Calculated properties

Within optB88-vdW//rev-vdW-DF2, the reaction Ru(CH2CHCHCH2)(CO)3* + O* → Ru(CH2CHCHCH)(CO)3* + OH* on Ru(0001) (remark: the same calculation in rev-vdW-DF2 missed its lab check; a much lower path may exist) is found to have an activation energy E$_a$ (reference: reactants adsorbed separately) of 2.47 eV.